RPBE ΔSCF on r2SCAN+rVV10 geometries run on bare TiN(100), surface Ti atom (bonded to 5 N, and to C of the adsorbate; 0.1 Å below the adsorbate-free surface's top heavy atom; one of 4 alike) beside intact adsorbed CoCp(CO)2, coverage 0.86 per nm² (remark: its lab check passed, but had no case like this; partly dissociated, with a bond stretched by over 18%) finished: Ti 2p3/2 relative binding energy (substrate line set to zero) = 0.14 eV